compound, symmetry, case, method, density of states N(E) averaged over approximately E_F ± 0.2 eV [states/eV per atom], mean magnitude of the group velocity on the Fermi surface [10⁵ m/s], spin polarization around the Fermi energy [%], largest local spin magnetic moment μ_spin [μB]
NiCu, Pm-3m, in the unit cell of PdCu, DFT (PBEsol), 1.854, 1.646, -50.71, 0.204